Calculated properties

interstitial N at the (211) twin boundary in θ-CuAl2 (2.71 solute atoms per nm²) was studied in DFT (r2SCAN) (remark: may include another fault beside the boundary), where its minimum N-Al distance equals 1.85 Å and its change in grain boundary normal expansion with respect to the clean boundary equals 0.11 Å.